## NaLiPtF6 (P-31c, No. 163)
r2SCAN shifted to the HSE06 gap results
refractive index at 589 nm (across c): 1.62
refractive index at 589 nm (along c): 1.60

## CaCd3Cl8 (R-3m, No. 166)
r2SCAN+rVV10 results
hole mass (in the ab plane): 4.5 m_e
hole mass (along c): 1.6 m_e

## hohmannite (Fe2O(SO4)2·8H2O)
r2SCAN+U+rVV10 results
mean Bader charge (Fe): 2.01 e
mean Bader charge (H): 0.64 e
mean Bader charge (S): 4.10 e
mean Bader charge (O): -1.32 e

## Ca2Au4Zn3 (Cmce, No. 64)
DFT (r2SCAN) results
colour CIELAB (L*): 88
colour CIELAB (a*): 0.00
colour CIELAB (b*): 3
colour CIELAB (C*): 3